Calculated properties

[r2SCAN+rVV10] hydroxylated α-cristobalite SiO2(101) with 4.9 single silanols per nm², reaction O-GaEt2* → O-GaHEt* + CH2=CH2 (β-hydride elimination; following O-H* + GaEt3 → O-GaEt2* + C2H6; the grafted Ga is bonded to one O and one OH of the surface), 1.63 nm² simulation cell: length of the new Ga-H bond in the product = 1.55 Å
[PBEsol ΔSCF on r2SCAN+rVV10 geometries] clean (010)-oriented NiSi surface (Pnma convention, b shorter than a and c), Cl atom (bonded to W) of intact adsorbed WOCl4, at a coverage of 0.89/nm² (remark: its lab check passed, but had no case like this; the thin slab distorts; the surface is metastable, as it has a lower form; at best metastable, as a reacted form is lower; a charge-transfer final state, so the main line may lie higher): core-level Cl 2p3/2 binding energy (from the Fermi level, calibrated to one measured line) = 198.02 eV
[ωB97M-V//ωB97X-D3(BJ)] gaseous SnH2(C2H4), name: (ethylene)dihydridotin: Sn 5p share of the orbital emptied by vertical ionization = 53 %, Sn 5s share of the orbital emptied by vertical ionization = 23 %, H 1s share of the orbital emptied by vertical ionization = 16 %, C 2p share of the orbital emptied by vertical ionization = 7 %, root-mean-square radius of the orbital emptied by vertical ionization = 1.9 Å
[r2SCAN+rVV10] wurtzite GaN doped with 16.7% La on the cation sites, (0001) film, -3% epitaxial strain, one Ga40La8N48 SQS supercell: mean Bader charge of Ga = 1.64 e, mean Bader charge of La = 1.83 e, mean Bader charge of N = -1.67 e